Q: What does r²SCAN give for the (21-31) surface of Zn2SiO4 (R-3) (ending in Zn over Zn and 3 O, from the bulk band edges)?
A: The ionization energy is 7.58 eV.

Task: estimate the HSE06 result for IrPtSr<sub>2</sub>O<sub>6</sub>(100) (C2/m) (Sr-terminated, with O beneath, from the bulk band edges) (remark: The ionisation energy lies outside the usual range, so it may be wrong).
Answer: electron affinity 0.46 eV

Task: estimate the r2SCAN with HSE06 band edges result for Va<sub>O</sub> in MgCa<sub>2</sub>O<sub>3</sub> (P-3m1) (Wyckoff position 2d (1/3, 2/3, 0.85), most favorable growth conditions for the defect) (remark: further charges may be stable).
Answer: formation energy with Fermi level in mid gap 0.11 eV

Task: estimate the r²SCAN result for the (100) surface of Pd5SbAs (P4/mmm) (ending in Pd2Sb over Pd3As).
Answer: work function 4.44 eV

Task: estimate the RPA+ on HSE06's orbitals result for diffusion of interstitial Pd in zinc-blende GaP (charge state 0).
Answer: migration barrier (in all three dimensions) 0.38 eV

Task: estimate the HSE06 result for Ti<sub>Ca</sub> in TiCa<sub>4</sub>N<sub>4</sub> (P-1) (lattice site 2i, frac. coords [0.26, 0.77, 0.52]) (remark: further charges may be stable).
Answer: transition level above valence band (+2/+1) 2.09 eV and transition level below conduction band (+2/+1) 0.39 eV

Task: estimate the r2SCAN with HSE06 band edges result for Nb<sub>In</sub> in NbInO<sub>4</sub> (C2/m).
Answer: emission width at 300 K (hole capture at charge +1) 0.55 eV

Q: What does r²SCAN give for the (110) surface of BeGeAsP (Cc) (ending in half a plane of As over Be)?
A: The mean surface energy is 1.12 J/m², the empty surface states below conduction bottom is 0.68 eV and the mean tensile surface stress averaged over directions is 2.8 N/m.

Task: estimate the HSE06 result for a nearest-neighbor Al<sub>Zr</sub>–H<sub>i</sub> pair in monoclinic ZrO<sub>2</sub> (P2<sub>1</sub>/c).
Answer: net spin moment (charge +1) 1 μB, net spin moment (charge 0) 0 μB and net spin moment (charge -2) 0 μB

Task: estimate the r2SCAN+rVV10 result for Ca<sub>3</sub>As<sub>2</sub>(0001) (P-3m1) (Ca-terminated, with As beneath).
Answer: surface energy 0.62 J/m2

Task: estimate the r2SCAN+rVV10 result for Pt<sub>2</sub>Te<sub>3</sub>(0001) (R-3m) (Te-terminated, with Pt, Te and Te beneath).
Answer: cleavage energy 31.1 meV/Å² and tensile surface stress averaged over directions 1.1 N/m

Q: What does DD-RSH-CAM give for O vacancy in CaGaO(BO3) (Ccc2) (site 8d at 0.15 0.37 0.73) (remark: further charges may be stable)?
A: The transition level above valence band (+2/0) is 5.28 eV and the transition level below conduction band (+2/0) is 3.07 eV.

Task: estimate the r²SCAN result for the (11-20) surface of MgZrO3 (R3c) (ending in half a plane of O over O, half a plane of O and Mg2Zr2, from the bulk band edges).
Answer: ionization energy 7.42 eV

Q: What does r²SCAN give for a substitutionally disordered alloy of Y<sub>0.25</sub>Hf<sub>0.75</sub>IrGe (Pnma)?
A: The volume is 16.9 Å³/atom.

Task: estimate the r2SCAN on a learned potential's paths result for N vacancy hopping in SnGa<sub>2</sub>MgN<sub>4</sub> (I-42m) (ion charge: -3, path: the easiest).
Answer: migration barrier 1.23 eV

Q: What does r2SCAN with HSE06 band edges give for Li<sub>K</sub> in GaLiK<sub>2</sub>F<sub>6</sub> (Fm-3m)?
A: The transition level above valence band (+1/0) is 1.75 eV, the transition level below conduction band (+1/0) is 7.28 eV, the transition level above valence band (0/-2) is 8.03 eV and the transition level below conduction band (0/-2) is 0.99 eV.